Task: estimate the DFT-r2SCAN result for BaPdSbO6 in P312 (remark: without LO-TO splitting).
Answer: maximum zone-center phonon frequency (no LO-TO splitting) 643 cm⁻¹

Q: What does PBEsol+SOC give for CrP4 in Immm?
A: The density of electronic states g(E) within roughly 0.4 eV on either side of the Fermi level is 0.509 states/eV per atom, the highest spin moment of any atom is 1.639 μB and the largest single-atom μ_orb (magnitude) is 0.009 μB.

Task: estimate the MACE-MPA-0 (machine-learned potential) result for Sn2CuPd3 in #123.
Answer: cell volume per atom 17.0 Å^3/atom

Task: estimate the DFT-HSE06 result for Pd2Ta3 in #139.
Answer: heat of formation -0.40 eV atom⁻¹

Q: What does DFT-PBEsol give for TaW2Ru in F-43m?
A: The elastic Debye temperature θD is 357.6 K.

Task: estimate the DFT (LDA) result for Ag4CoFePd6 in #139 (remark: not the ground state).
Answer: density of electronic states g(E) within roughly 0.4 eV on either side of the Fermi level 0.707 states/eV per atom, degree of spin polarisation around EF -44.66 % and highest spin moment of any atom 3.058 μB

Task: estimate the DFT (LDA) result for ordered In0.75Al0.25P0.25As0.75 in #8 (remark: doubtful: it includes the strain energy of another functional's geometry).
Answer: heat of formation -0.26 eV atom⁻¹

Task: estimate the DFT (LDA) result for AsTe3 in #123.
Answer: wavenumber of the lowest-lying optical phonon at the Brillouin zone centre (negative if imaginary) 48.86 cm⁻¹